- BaUP$_{2}$S$_{8}$ in #135: r²SCAN+rVV10 net magnetic moment 0.17 μB/atom
- yttrium iron carbide Y$_{3}$FeC$_{3}$ in #63: r²SCAN net magnetic moment 0.00 μB/atom
- lanthanum rhodium oxide La$_{5}$Rh$_{2}$O$_{12}$ in #12: r²SCAN net magnetic moment 0.00 μB/atom
- manganese iron iridium silicide MnFe$_{4}$IrSi$_{2}$ in #115: r²SCAN net magnetic moment 1.52 μB/atom